Calculated properties

## η-Fe₅Si₃, substitutional Rh on the Si site, sublattice concentration 1/12
r²SCAN results
remark: doubtful: the cells may differ in a second way, such as a distortion that only some of them made, so their differences needn't come from the stated change
density of states within about 0.4 eV of the Fermi energy: 0.591 states/eV per atom
spin polarization near E_F: -50.45 %
total spin magnetic moment of the cell: 41.95 μB
highest spin moment of any atom: 2.927 μB

## SrNiAl₂ [R3̄m], substitutional Pb on the Al site, sublattice concentration 1/16
r²SCAN results
density of states within about 0.4 eV of the Fermi energy: 0.577 states/eV per atom

## V16CdIr15 [I4/mmm]
r²SCAN results
density of states within about 0.4 eV of the Fermi energy: 0.883 states/eV per atom

## MoRh₂Ni [Amm2]
HSE06 results
density of states within about 0.4 eV of the Fermi energy: 0.541 states/eV per atom

## Ti₆VMoC₄ [R3m], neutral vanadium self-interstitial, 24-atom host supercell
r²SCAN results
density of states within about 0.4 eV of the Fermi energy: 0.617 states/eV per atom

## La₂AuSb₄ [P4̄m2], substitutional Sn on the Sb site (site 2 of 3), with 6.25% tin
HSE06 results
density of states within about 0.4 eV of the Fermi energy: 0.320 states/eV per atom

## BaPt₂P [I4₁/amd], substitutional S on the P site, sublattice concentration 1/8
r²SCAN results
density of states within about 0.4 eV of the Fermi energy: 0.279 states/eV per atom

## Mn₂Fe₂Co [Cm]
r²SCAN results
density of states within about 0.4 eV of the Fermi energy: 1.451 states/eV per atom

## Sc₈PdCu₂ [C2/m], substitutional Ag on the Cu site, with 25% silver
mBEEF results
density of states within about 0.4 eV of the Fermi energy: 0.911 states/eV per atom

## TaPd₂ [Immm], substitutional Fe on the Pd site, sublattice concentration 1/18
r2SCAN+rVV10 results
density of states within about 0.4 eV of the Fermi energy: 0.600 states/eV per atom
spin polarization near E_F: -8.73 %
total spin magnetic moment of the cell: 2.587 μB
highest spin moment of any atom: 2.896 μB

## SrRh4P3 [P4/mmm]
vdW-DF2 results
density of states within about 0.4 eV of the Fermi energy: 0.395 states/eV per atom

## Mg₄Y₅Ag [P4/mmm], substitutional La on the Y site (site 3 of 3), sublattice concentration 1/20
GAM results
density of states within about 0.4 eV of the Fermi energy: 1.051 states/eV per atom

## TaPtTe₅ [P2₁/m], neutral Te vacancy (2-fold site), 28-atom host supercell
BEEF-vdW results
density of states within about 0.4 eV of the Fermi energy: 0.361 states/eV per atom

## Y₄CNS₂ [P3̄m1], neutral S-on-N antisite defect, 32-atom host supercell
r²SCAN results
density of states within about 0.4 eV of the Fermi energy: 0.225 states/eV per atom

## RbCo₂Se₂ [I4/mmm], substitutional Te on the Se site, sublattice concentration 1/10
r²SCAN results
remark: doubtful: it relaxed to a cell whose proportions differ from the given one's by over 8%
density of states within about 0.4 eV of the Fermi energy: 0.389 states/eV per atom
spin polarization near E_F: -55.43 %
total spin magnetic moment of the cell: 24.95 μB
highest spin moment of any atom: 2.258 μB

## HfFe₄Pd [F4̄3m], neutral Pd-on-Hf antisite defect, 24-atom host supercell
HSE12s results
remark: doubtful: the run may have ended in a false, metastable or unconverged electronic or spin state
density of states within about 0.4 eV of the Fermi energy: 0.522 states/eV per atom
spin polarization near E_F: -43.07 %
total spin magnetic moment of the cell: 45.29 μB
highest spin moment of any atom: 3.239 μB

## CuGa4Al [I4/mcm]
OFR2 results
density of states within about 0.4 eV of the Fermi energy: 0.318 states/eV per atom

## LaCu₇O₁₂ [Im3̄], neutral La-on-Cu antisite defect (6-fold site), 40-atom host supercell
HSE06 results
density of states within about 0.4 eV of the Fermi energy: 0.154 states/eV per atom

## 4Hc-TaSe₂ [P6₃mc], substitutional Ge on the Se site (site 2 of 4), with 4.17% germanium
optB88-vdW results
density of states within about 0.4 eV of the Fermi energy: 0.664 states/eV per atom

## Ir₂Co₂PtAl₅ [P1̄]
r²SCAN results
density of states within about 0.4 eV of the Fermi energy: 0.352 states/eV per atom

## Rh₁₄CuAl [P4/mmm], neutral Rh vacancy (site 1 of 5), 32-atom host supercell
HSE06 results
density of states within about 0.4 eV of the Fermi energy: 0.863 states/eV per atom

## InGaSb₂ [C222], neutral Ga vacancy (site 1 of 2), 36-atom host supercell
PBEsol results
density of states within about 0.4 eV of the Fermi energy: 0.431 states/eV per atom

## NbPtGe [P2₁/m]
HSE03 results
density of states within about 0.4 eV of the Fermi energy: 0.397 states/eV per atom

## PtAuCuIn [I4̄m2], substitutional Mn on the Pt site, sublattice concentration 1/8
PBEsol results
density of states within about 0.4 eV of the Fermi energy: 0.338 states/eV per atom
spin polarization near E_F: -9.51 %
total spin magnetic moment of the cell: 3.156 μB
highest spin moment of any atom: 3.453 μB

## TiNb₂Mo₅ [I4/mmm], substitutional Hf on the Ti site, sublattice concentration 1/4
PBEsol results
density of states within about 0.4 eV of the Fermi energy: 0.756 states/eV per atom

## V₃SiC [Pnma]
HSE06 results
density of states within about 0.4 eV of the Fermi energy: 0.416 states/eV per atom

## Y6BiSe5 [C2/m], neutral Se vacancy (site 1 of 3), 36-atom cell
HSE03 results
density of states within about 0.4 eV of the Fermi energy: 0.439 states/eV per atom

## Mn₂FeCo [Pmm2], substitutional Cr on the Fe site, sublattice concentration 1/8
r²SCAN results
density of states within about 0.4 eV of the Fermi energy: 1.162 states/eV per atom

## B2 PdCu
r2SCAN-L results
density of states within about 0.4 eV of the Fermi energy: 1.144 states/eV per atom

## Ti₂NiAl [I4/mmm], neutral Al vacancy, 32-atom host supercell
HSE06 results
density of states within about 0.4 eV of the Fermi energy: 0.688 states/eV per atom

## ZrMo₃S₈ [Imm2], substitutional Cl on the S site (site 2 of 4), sublattice concentration 1/16
HSE06+D3(BJ) results
density of states within about 0.4 eV of the Fermi energy: 0.147 states/eV per atom

## Y₆Al₂N [Fm3̄m], neutral H interstitial defect, 36-atom host supercell
LDA results
density of states within about 0.4 eV of the Fermi energy: 0.776 states/eV per atom